First-principles data

## interstitial Y in amorphous Si4O5N2, q = 0, mean over supercells
r²SCAN results
remark: a learned potential made the glass; charge or spin leaves the guest in some cells
Bader atomic charge of Y at the TS of the hop: 1.85 e
total magnetic moment at the transition state of migration: 1 Bohr magnetons
NN distance of Y (migration transition state, TS): 2.20 angstrom
E_strain of the glass (transition state of migration): 7.72 eV

## CH2C(O)CHC(a) → CHC(O)CHC(a) + H(a) on the Mo(110) facet
r2SCAN+rVV10//rev-vdW-DF2 results
remark: not checked against measurements
reaction energy at infinite separation of the adsorbed species: 0.00 eV

## methylated silica glass (SiCOH) with equal numbers of methyl groups and Si atoms (simulation cell Si22C22O33H66), reaction Si-O + HBr → Si-Br + H-O of one molecule with one Si-O bond, scission of a representative 1.63 Å bond, with 3 O and 1 C around the attacked silicon and 2 Si subtending 133° at the leaving oxygen
r2SCAN on r2SCAN+rVV10 geometries results
remark: barely checked against measurements; the glass is a bond-switching model; probably about 0.2 eV too low, to judge by coupled cluster on molecules
reaction barrier measured from the free molecule and the empty glass: 1.53 eV
ΔE‡ relative to the molecule's lowest minimum beside the bond: 1.20 eV

## an extra La atom in amorphous SiOCN with 11% H, charge +3, mean over cells' lowest sites
r²SCAN results
remark: the glass is a bond-switching model
atoms-in-molecules (AIM) charge on La: 2.33 e
total magnetisation: 0 Bohr magnetons

## non-crystalline In–Ga–Zn oxide with [In]:[Ga]:[Zn] = 1:3:2, Zn atom (neighbours O at 1.95, 1.97, 1.99 and 2.16 Å; H at 1.75 Å; nearest metal Ga at 2.85 Å; 1.75 Å from the defect) at interstitial H (charge 0; as H on metal; nearest metals Zn at 1.7 Å, Ga at 2.8 Å, Ga at 2.8 Å, Zn at 3.0 Å and Zn at 3.1 Å)
LAK on r2SCAN geometries results
remark: a learned potential made the glass; the structure isn't a minimum in HSE06; this form is never the stable one in HSE06
s-orbital spin population in the atom's PAW sphere: -0.011 electrons
p contribution to the atom's net spin in its projector augmented-wave (PAW) sphere: 0.014 electrons
d-orbital spin population in the atom's PAW sphere: 0.081 electrons

## interstitial O near the interface of SiO2 on Si(001) under 1.5% biaxial compression, 6.0 Å from interface 1 in a-SiO2, bonded to 2 Si for q = 0 and to 2 Si for q = -2
TASK results
remark: one site in one model; shallow levels aren't counted; probably a metastable form; the defect moves or rebonds away from this site; its depth differs with its charge
stable charge state throughout the Si band gap: -2 e

## splitting of chemisorbed Ti(CH3)Cl into adsorbed Ti(CH3) and a chlorine adatom on Si-terminated C54-type TiSi2(111)
optB88-vdW//rev-vdW-DF2 results
remark: this method puts whole depositions too far uphill
reaction energy at infinite separation of the adsorbed species: 0.64 eV

## vapor-phase conversion of HfF4 and CH3 into HfF3 and CH3F by an abstraction mechanism
transition-state theory with Eckart tunneling on CCSD(T)//ωB97X-D3(BJ) results
remark: not checked against measurements; strong spin-orbit coupling is left out; its basis overbinds saddles with such heavy atoms, so the barrier is probably too low
log10 of the bimolecular rate constant in cm³/(molecule·s) at 100 °C (high-pressure limit): -43.3
log10 of the bimolecular rate constant in cm³/(molecule·s) at 200 °C (high-pressure limit): -36.7
log10 of the bimolecular rate constant in cm³/(molecule·s) at 300 °C (high-pressure limit): -32.4
log10 of the bimolecular rate constant in cm³/(molecule·s) at 400 °C (high-pressure limit): -29.3

## diffusion of the Al vacancy along the Σ5 (210)[001] symmetric tilt grain boundary in L12 Al3Sc
RPBE results
remark: not checked against measurements
migration barrier along [001]: 0.53 eV
migration barrier along [1-20]: 0.36 eV
minimum migration barrier over directions, relative to the bulk value: -0.54 eV
migration barrier in the easiest direction minus the bulk's, plus the segregation energy: -1.29 eV

## Al(CH3)2 on the (111) surface of nickel
rev-vdW-DF2 results
remark: some starts fell apart, so it may be short-lived
Bader net charge Q_ads: 0.87 e
ΔΦ (after minus before adsorption) at one adsorbate per 0.85 nm²: -0.65 eV
ω_max of the adsorbate (harmonic): 3025 1/cm

## Ir (iridium) (space group No. 225), Re on Ir's site at the intrinsic stacking fault on (111)
RPBE on r2SCAN geometries results
remark: not checked against measurements
segregation energy at the site closest to the fault plane (negative = bound): -0.172 eV

## gaseous GeH3Me, name: methylgermane
ωB97M-V without VV10//ωB97X-D3(BJ) results
electric dipole moment: 0.69 D

## gas-phase dissociation BBr3(SMe2)⁺ (in loosely held pieces) → BBr2(SMe2)⁺ + Br
ωB97M-V//ωB97X-D3(BJ) results
remark: not checked against measurements; DFT may falsely share the charge between the ion's pieces
0 K dissociation energy: 0.58 eV

## the reaction SiHCl2* → SiHCl* + Cl* on W(110)
optB88-vdW//rev-vdW-DF2 results
remark: not checked against measurements
reaction energy at infinite separation of the adsorbed species: -0.91 eV

## subsurface interstitial N under the Ru(10-10) surface, 1.4 N atoms/nm², most stable site up to 2.15 Å deep
rev-vdW-DF2 results
frozen-host frequency of the lowest-lying of the three vibrational modes of the nitrogen atom: 257 1/cm
frequency ν of the second stiffest of the three localized N modes with the host held fixed: 451 1/cm
wavenumber ν̃ of the highest of three localised nitrogen vibrations in a static lattice: 722 1/cm

## the reaction CH3CH2CH2* → CH3CHCH2* + H* on N/Ti-terminated TiN(100)
RPBE//rev-vdW-DF2 results
transition-state energy relative to the adsorbed reactant: 1.17 eV

## regular Ga-O bond near the a-HfO2/a-InGa3Zn2O8 interface, 2.2 Å into the amorphous InGa3Zn2O8 from interface 1, total charge 0, reaction: Ga-O + NH3 → Ga-NH2 + H-O
HSE06 results
remark: one path at one site in one model; an end point may not be fully relaxed; the end is hardly a minimum; the products have a lower arrangement; not checked against measurements
final-state energy relative to the isolated neutral site and gas-phase NH3: 1.65 eV

## t-Hf0.5Zr0.5O2:Sr (P42/nmc) with 6.25% Sr on the cation sublattice and 3.12% charge-compensating V_O on the O sublattice, film constrained in plane to the (111) net of the polar phase, biaxially strained by -2%, own lowest-energy orientation, alloy modeled by one Hf15Zr15Sr2O62 SQS
r²SCAN results
remark: not checked against measurements; the tetragonal cell is distorted, and is tetragonal only on average
mean high-frequency relative permittivity: 4.75

## amorphous In-Ga oxide (In:Ga = 1:1), In atom (neighbours O at 2.12, 2.13, 2.14, 2.15 and 2.31 Å; nearest metal In at 3.43 Å; 4.74 Å from the defect) at an O vacancy (charge +1; the missing O was bonded to 1 In and 2 Ga; nearest metals In at 1.5 Å, Ga at 1.8 Å, Ga at 3.5 Å, Ga at 3.5 Å and In at 3.5 Å)
LAK on r2SCAN geometries results
remark: not checked against measurements; a learned potential made the glass; the isotropic part lacks core polarization; this form is never the stable one in HSE06
¹¹⁵In Fermi contact hyperfine coupling: 39.9 MHz
¹¹⁵In hyperfine coupling tensor principal component (smallest in magnitude): 37.8 MHz
principal hyperfine parameter Aii of ¹¹⁵In (second largest in magnitude): 38.3 MHz
principal value of A(¹¹⁵In) with the largest magnitude: 43.7 MHz

## non-crystalline In–Ga–Zn oxide with [In]:[Ga]:[Zn] = 5:1:3, O atom (bonded to 1 In, 1 Ga and 1 Zn; to 1 In, 1 Ga and 2 Zn without the defect; 2.89 Å from the defect) at an O vacancy (charge +2; the missing O was bonded to 2 In and 2 Zn; nearest metals Zn at 2.3 Å, In at 2.6 Å, Zn at 2.8 Å, In at 2.8 Å and Ga at 3.1 Å)
LAK on r2SCAN geometries results
remark: such values missed their lab check; a learned potential made the glass; includes a lasting rearrangement of the glass
¹⁷O QCC (C_Q): 4.23 MHz

## amorphous InGaZnO4 of low density (5.53 g/cm³), Ga atom (with a share of the trapped electrons; neighbours O at 1.86, 1.87 and 1.94 Å; nearest metal In at 2.76 Å; 1.69 Å from the defect) at an O vacancy (charge 0; the missing O was bonded to 2 In and 2 Ga; nearest metals Ga at 1.7 Å, In at 1.8 Å, In at 2.4 Å, Ga at 2.5 Å and In at 3.3 Å)
r2SCAN ΔSCF results
remark: not checked against measurements; a learned potential made the glass
Ga 2p XPS binding energy shift vs. the mean over Ga atoms in the defect-free film: -0.46 eV

## O vacancy with added 2 F near the interface of amorphous Al2O3 on β-Ga2O3(-201), in the amorphous Al2O3, 1.1 Å away from interface 1
HISS results
remark: one site in one model; a lower structure may be missing; not checked against measurements
passivation reaction energy (negative if exothermic) exchanging atoms with F2 molecules (Fermi level at mid-gap of β-Ga2O3): -7.08 eV
passivation reaction energy (negative if exothermic) from 2 HF, releasing H2 (Fermi level at mid-gap of β-Ga2O3): -1.00 eV

## YO + Br⁺ + 2e⁻ channel in the electron ionization of gas-phase YOBr
ωB97M-V//ωB97X-D3(BJ) results
remark: not checked against measurements
thermochemical threshold at 0 K: 15.83 eV

## clean CoSi2(111) with the surface stacking sequence Si/Co/Si, surface Si atom (bonded to 3 Co and 3 Si, and to F of the adsorbate; 0.2 Å below the adsorbate-free surface's top heavy atom; one of 3 alike) beside reacted ClF3 (split into Cl (on Si) and 3 × F (on Si)), θ = 0.91 nm⁻²
RPBE ΔSCF on r2SCAN+rVV10 geometries results
remark: its lab check passed, but had no case like this; other products may be lower
EB(Si 2p3/2) (EF = 0, calibrated to one experimental line): 100.27 eV
Si 2p3/2 binding energy shift relative to the substrate peak: 0.78 eV